DFT results

Crystal  Symmetry  Case  Method  Remark  Hole conductivity effective mass (directional harmonic mean) [mₑ]  measured
TiWO5  I4mm  -  PBEsol  doubtful  1.367  -
tetragonal perovskite BaTiO3  -  -0.5% axial strain in the [100] direction  optB86b-vdW  doubtful  1.237  -
BiCuSeO  P4/nmm  -3% biaxial strain in the (110) plane, other dimensions held  LDA  -  0.362  BiCuSeO (P4/nmm): hole mass 0.8 m_e (polycrystal, 298 K, density-of-states, undoped, single parabolic band analysis with acoustic phonon scattering, Seebeck and carrier concentration)
TiSi2O6  C2  -  LAK  -  2.780  -
HfSiO4  Ima2  3 GPa  PBE  doubtful  2.284  -
Sr3P4  Fdd2  -  PBEsol  doubtful  1.083  -
anatase-type SnO2  I41/amd  -  PBEsol  doubtful  3.865  -
Ge3SiO8  C2/m  -  LDA  -  1.281  -